Calculated properties

Formula, Theory, Polycrystalline P-wave velocity [km s⁻¹], Transverse elastic wave velocity in the polycrystal [km s⁻¹], Elastic-constant Debye temperature TD [K], measured
zinc-blende CdO, WC, 4.516, 1.571, 210.0, "CdO (NaCl structure, Fm-3m): Debye temperature = 255 K (diffraction, divalent-ion scattering factors, X-ray Debye-Waller factors)"